1. Zr2Sn3S7Se3 in Cm, freestanding sheet, 1-layer: rVV10 cleavage energy Ecl 0.35 J/m^2
2. titanium aluminum vanadium carbide TiAlV2C4 in P-1, neutral Al monovacancy, cell size N_atoms = 32: mTASK electronic density of states near the Fermi level (within about 0.4 eV) 0.235 states/eV per atom
3. strontium vanadium oxide SrV3O8 in C2/m, (100) surface plane, film thickness 12.9 Å: r²SCAN ionization potential 5.25 eV
4. beryllium cadmium selenide BeCdSe2 in Pmn2_1, (100) surface plane, film thickness 5.8 Å: GGA-PBEsol specific surface energy 0.40 J/m^2
5. Fe-Pt-Al compound Fe2Pt3Al in Cmmm: r²SCAN calculated band gap 0.00 eV
6. V-Pd-Au-Ni compound V4Pd3AuNi16 in P-43m: PET-OMat-S (machine-learned potential) heat of formation -0.10 eV atom⁻¹
7. K2Se5 in C2/m, neutral K vacancy, 28-atom cell: r²SCAN+D4 calculated largest eigenvalue gap in the neighborhood of the Fermi level 1.034 eV, calculated ε(lowest unoccupied) − ε(highest occupied) 0.000 eV
8. NaCdPS4 in I-4, (100) surface plane, film thickness 12.8 Å: GGA-PBEsol calculated band gap 2.48 eV
9. Sn2HgBi2 in P-1, (100) surface, 8.8 Å film: SCAN+rVV10 (remark: doubtful) electronic density of states near the Fermi level (within about 0.2 eV) 0.446 states/eV per atom
10. cadmium gallium hafnium oxide CdGa2HfO6 in P-3m1: GGA-PBEsol (remark: doubtful) hole effective mass (harmonic mean over directions) 1.610 m₀
11. ThSi2-type YSi2 in I4_1/amd, Pt substitutional on Si, 1/20 substitution: r²SCAN+D3(BJ)-ATM substitution energy E_sub -3.40 eV
12. tantalum sulfide Ta5S8 in C2/m, freestanding sheet, N = 2 layers: r²SCAN-L (remark: doubtful) electronic density of states near the Fermi level (within about 0.2 eV) 0.297 states/eV per atom
13. sodium lanthanum thallium telluride NaLa2TlTe4 in P2/m, neutral Tl monovacancy, cell size N_atoms = 32: r²SCAN avg. 1NN radial relaxation around the defect (+ outward, − inward) 0.005 Å, maximum displacement of a host atom from its unrelaxed position 0.070 Å
14. barium niobium rhodium oxide BaNbRhO6 in P312: PBEsol+DMFT largest screened d-shell local moment in the paramagnetic phase 1.349 μ_B, maximum instantaneous local moment of a d shell 1.857 μ_B
15. copper cadmium indium selenide CuCd2InSe4 in Cm, (010) surface plane, film thickness 10.5 Å: GGA-PBEsol specific surface energy 0.33 J/m^2
16. TaSnSSe3, Bi substitutional on Se (next to 1 Sn and 2 Ta) in a sheet, 8.33% Bi-doped: AM05 electronic density of states near the Fermi level (within about 0.4 eV) 0.224 states/eV per atom
17. calcium magnesium oxide Ca2MgO3 in Immm: HSE06 calculated band gap 5.85 eV
18. Sc2W2C3 in C2/m, (001) surface, 5.2 Å film: GGA-PBEsol electron work function 4.56 eV
19. Cs2Rh2SeS3 in Cm: r²SCAN+SOC (remark: doubtful: it includes the strain energy of another functional's geometry) ΔE_mix vs. R-3m CsRhSe2 and R-3m CsRhS2 6.925 meV/atom
20. Ta2NbAsP2 in Amm2, (110) surface plane, film thickness 9.5 Å: vdW-DF2 electronic density of states near the Fermi level (within about 0.2 eV) 0.500 states/eV per atom
21. ordered Cd0.5Hg0.5Se in Cm, (010) surface plane, film thickness 4.3 Å: HSE06 electron affinity χ 3.78 eV
22. indium tin antimonide InSnSb in P3m1, Mg substitutional on In, 1/9 substitution: r²SCAN+rVV10 electronic density of states near the Fermi level (within about 0.4 eV) 0.421 states/eV per atom
23. Ca-Cu-Al compound CaCuAl in P31m, Zn substitutional on Al, 1/9 substitution: GGA-PBEsol substitution energy E_sub 0.30 eV
24. magnesium gallium telluride MgGa2Te4 in I-4, P substitutional on Te, 1/20 substitution: r²SCAN a 6.181 Å, unit-cell parameter c 11.76 Å, mean dopant-site bond length (CN = 3) 2.388 Å, relative variation of the volume per atom -1.826 %
25. MnFeCo3PtNi2 in P2/m: r²SCAN average volume per atom 11.9 Å³/atom
26. tin zinc antimonide SnZn2Sb2 in I4cm, (100) surface plane, film thickness 8.3 Å: BLYP electron work function 4.41 eV
27. manganese hafnium fluoride MnHfF6 in R-3, Lu substitutional on Hf, 1/4 substitution: HSE06 calculated largest eigenvalue gap in the neighborhood of the Fermi level 4.770 eV, calculated ε(lowest unoccupied) − ε(highest occupied) 0.000 eV, total spin moment per cell 19 μ_B, maximum spin magnetic moment on a single atom 4.666 μ_B
28. Ti-Mo-Pt compound Ti3Mo2Pt in Cmmm: r²SCAN heat of formation -0.48 eV atom⁻¹
29. uranium rhodium germanide URh2Ge2 in P4/nmm, (100) surface plane, film thickness 6.2 Å: r²SCAN (remark: not the ground state; doubtful: it includes the strain energy of another functional's geometry) specific surface energy 1.57 J/m^2
30. MoCS in Cmc2_1, (010) surface plane, film thickness 10.1 Å: PBEsol+DMFT calculated band gap 0.00 eV
31. L10 NbIr, (101) surface plane, film thickness 11.4 Å: GGA-PBEsol (remark: doubtful: the cells may differ in a second way, such as a distortion that only some of them made, so their differences needn't come from the stated change) electronic density of states near the Fermi level (within about 0.2 eV) 0.646 states/eV per atom
32. Al2InAs3 in Cmc21: HSE06 average volume per atom 24.6 Å³/atom